| Formula | Case | Theory | Remark | Final kinetic energy of the scattered Ar atom [eV] | Fraction of incident energy retained by the reflected Ar [%] | Angle between the outgoing direction of the reflected Ar and the surface normal [degrees] | Scattering angle of reflected Ar relative to the incident direction [degrees] |
|---|---|---|---|---|---|---|---|
| (100)-oriented silicon with 10.2 × 10¹⁴ chlorine atoms/cm² added to its bare p(2×2) asymmetric-dimer surface | one impact of a neutral 35 eV Ar atom, incident at 0° to the surface normal, trajectory 1.55 Å and 1.81 Å from two Cl atoms at depths of 0.7 Å and 1.9 Å below the top respectively, 0 K slab | r2SCAN molecular dynamics | not checked against measurements; one trajectory, not a mean | 1.28 | 3.6 | 24 | 156 |